Computed values

Calculations on Ta2MoGa2 (space group P4/mbm, No. 127) with SG4 yield a ΔHf of -0.26 eV/atom.

With r²SCAN+SOC, we obtain for La4AuBr5 (space group C2/m, No. 12) (remark: doubtful: it includes the strain energy of another functional's geometry) a ΔHf of -1.84 eV/atom.

With r2SCAN, we obtain for HfNb3Ag4Ge8 (space group I4mm, No. 107) a ΔHf of -0.17 eV/atom.

With HSE06, we obtain for Cd3ZnS2Te2 (space group P3m1, No. 156) a ΔHf of -0.67 eV/atom.

Calculations on Ba2ZnAsBi (space group P21/m, No. 11) with LDA (remark: doubtful: it includes the strain energy of another functional's geometry) yield a ΔHf of -0.84 eV/atom.

With r2SCAN, we obtain for Sr2Ni4Mg3Zn3 (space group Cmmm) a ΔHf of -0.09 eV/atom.

Calculations on Ni6TiSi4 (space group P-6m2) with r²SCAN-L (remark: doubtful: it includes the strain energy of another functional's geometry) yield a ΔHf of -0.52 eV/atom.

Calculations on Hg2TeS (space group P1, No. 1) with PBEsol yield a ΔHf of -0.11 eV/atom.

Calculations on Li4Ti4Pt4AlGa3 (space group I4mm) with TM (remark: doubtful: it includes the strain energy of another functional's geometry) yield a ΔHf of -0.50 eV/atom.

Calculations on Si3CN4 (space group Pm, No. 6) with RPA@r²SCAN yield a ΔHf of -0.39 eV/atom.

Calculations on Nb2SnReSe8 (space group Cm) with r²SCAN+rVV10 (remark: doubtful: it includes the strain energy of another functional's geometry) yield a ΔHf of -0.61 eV/atom.

With WC, we obtain for Mo5B2P (space group I4/mcm, No. 140) (remark: doubtful: it includes the strain energy of another functional's geometry) a ΔHf of -0.48 eV/atom.